[HSE06] Bi4SnSiO10 (Cm): density ρ = 7.729 g/cc, mean nearest-neighbour distance = 1.934 Å, a-axis lattice constant = 5.566 Å, lattice constant b = 16.02 Å, unit-cell edge length c = 5.509 Å, conventional-cell β = 91.62 deg